At the r²SCAN+rVV10 level, the (110) facet of CdPSbSn [Cc, #9] (top layer Cd, then P and, on the other side, top layer Sb, then Cd, Sb and Sn) shows a mean E_surf of 0.66 J m-2 and a mean direction-averaged surface stress (tensile positive) of 1.2 N/m. At the r2SCAN level, the (100) facet of Au3Cu [Pm-3m, #221] (top layer 2 Au, then CuAu and, on the other side, top layer CuAu, then 2 Au) shows a mean E_surf of 1.18 J m-2 and a mean direction-averaged surface stress (tensile positive) of 2.2 N/m. According to r²SCAN+rVV10, the (110) facet of CdSb2 [I4_122, #98] (top layer half a plane of Cd, then 2 Sb) has a mean E_surf of 0.46 J m-2 and a mean direction-averaged surface stress (tensile positive) of -0.1 N/m. At the r2SCAN level, the (001) facet of β′-NbRu (top layer Ru, then Nb and, on the other side, top layer Nb, then Ru) shows a mean E_surf of 2.74 J m-2 and a mean direction-averaged surface stress (tensile positive) of 0.4 N/m. At the r2SCAN level, the (001) facet of FeO6SrTe [C2, #5] (top layer half a plane of Sr, then O) shows a mean E_surf of 0.94 J m-2 and a mean direction-averaged surface stress (tensile positive) of -1.0 N/m. According to r2SCAN, the (111) facet of zinc blende cobalt mononitride (top layer Co, then N and, on the other side, top layer N, then Co) has a mean E_surf of 1.40 J m-2 and a mean direction-averaged surface stress (tensile positive) of 3.1 N/m. According to r2SCAN, the (110) facet of AgBa2MoO6 [C2/m, #12] (top layer Ag, then BaO2 and, on the other side, top layer BaO2, then O) has a mean E_surf of 0.60 J m-2 and a mean direction-averaged surface stress (tensile positive) of -0.2 N/m. According to r2SCAN, the (001) facet of Al9Rh2 [P2_1/c, #14] (top layer Rh, then 2 Al and, on the other side, top layer Al, then 3 Al) has a mean E_surf of 1.53 J m-2 and a mean direction-averaged surface stress (tensile positive) of 0.6 N/m.